Task: estimate the r2SCAN+rVV10 with HSE06 band edges result for Pnma LaYO3(100) on Fm-3m Cs2TeCl6(110).
Answer: E<sub>v</sub>(LaYO<sub>3</sub>) - E<sub>v</sub>(Cs<sub>2</sub>TeCl<sub>6</sub>) 0.0117 eV and E<sub>c</sub>(LaYO<sub>3</sub>) - E<sub>c</sub>(Cs<sub>2</sub>TeCl<sub>6</sub>) 3.18 eV

Task: estimate the r2SCAN+rVV10 with HSE06 band edges result for rhombohedral BaTiO<sub>3</sub>(11-20) deposited on Bi<sub>2</sub>MgO<sub>6</sub>(110).
Answer: E<sub>v</sub>(BaTiO<sub>3</sub>) - E<sub>v</sub>(Bi<sub>2</sub>MgO<sub>6</sub>) 0.260 eV and E<sub>c</sub>(BaTiO<sub>3</sub>) - E<sub>c</sub>(Bi<sub>2</sub>MgO<sub>6</sub>) 2.86 eV

Task: estimate the r2SCAN+rVV10 with HSE06 band edges result for Zr<sub>3</sub>GeO<sub>8</sub>(101) deposited on CsS(011).
Answer: E<sub>v</sub>(Zr<sub>3</sub>GeO<sub>8</sub>) - E<sub>v</sub>(CsS) -2.22 eV and E<sub>c</sub>(Zr<sub>3</sub>GeO<sub>8</sub>) - E<sub>c</sub>(CsS) 0.795 eV

Q: What does r2SCAN+rVV10 with HSE06 band edges give for CaF<sub>2</sub>(111) deposited on BaF<sub>2</sub>(111)?
A: The E<sub>v</sub>(CaF<sub>2</sub>) - E<sub>v</sub>(BaF<sub>2</sub>) is -0.408 eV and the E<sub>c</sub>(CaF<sub>2</sub>) - E<sub>c</sub>(BaF<sub>2</sub>) is 0.249 eV.